| crystal | symmetry | theory | result |
|---|---|---|---|
| Li(NH$_{3}$)$_{2}$Br | C2/c, No. 15 | r2SCAN+rVV10 | volume 11.5 Å³ per atom |
| Ag$_{7}$PSe$_{6}$ argyrodite | - | DFT (r2SCAN) | electron density of states mass 0.17 m_e; effective density of conduction states at 300 K 1.8e+18 per cm³; distance to the next conduction band 0.27 eV; hole mass 1.9 m_e; hole density of states mass 2.9 m_e; effective density of valence states at 300 K 1.2e+20 per cm³ |
| TaPd$_{12}$Cu$_{6}$ | R-3, No. 148 | DFT (r2SCAN) | states at the Fermi level per eV per atom of its element (Ta 5d) 0.45; states at the Fermi level per eV per atom of its element (Pd 4d) 0.30; states at the Fermi level per eV per atom of its element (Cu 3d) 0.13 |
| SrAl$_{2}$Se$_{4}$ | Cccm, No. 66 | r2SCAN+rVV10 | quadrupole coupling size (Al) 3.02 MHz; highest NQR line (Al) 0.889 MHz |